Calculated properties

* La5Si3 (space group I4/mcm): HSE06+D3 spin moment of La 0.13 μB
* cubic Laves phase Ru2La: r2SCAN meta-GGA spin moment of La 0.02 μB, spin moment of Ru 0.58 μB
* La5Ge3 (space group P6_3/mcm): MS2 spin moment of La 0.10 μB